r2SCAN+rVV10 run on ordered W0.5Mo0.5N (No. 156), (11-20) facet, thickness t = 5.8 Å finished: conduction band minimum below the vacuum level = 4.09 eV
LDA run on In2Ga2AlP5 (R3m), (11-20) surface, 7.9 Å film finished: conduction band minimum below the vacuum level = 4.35 eV